At the PET-OMat-S (machine-learned potential) level, Mg2CdZn3O6 [P3m1] (+2.4% (11-20) biaxial strain, out-of-plane dimension fixed) shows a strain-induced change in total energy of 12.54 meV atom⁻¹ and a ⟨σ∥⟩ (tension positive) of 7.559 GPa.

According to SevenNet-l3i5 (machine-learned potential), LaTi2BiO6 [R32] (-0.8% biaxial strain parallel to (0001)) has a strain-induced change in total energy of 1.102 meV atom⁻¹ and a ⟨σ∥⟩ (tension positive) of -1.791 GPa.

At the GFN1-xTB (tight binding) level, Sn2GeSi [Pm] ([010]–[100] shear strain: +2.4%) shows a strain-induced change in total energy of -1.503 meV atom⁻¹ and a shearing stress of 0.273 GPa.

At the Stillinger-Weber (force field) level, a 2D sheet of WSeTe (biaxial in-plane strain ε = -2.4%) shows a strain-induced change in total energy of 15.81 meV atom⁻¹ and a mean normal membrane stress (tension positive) of -3.285 N/m.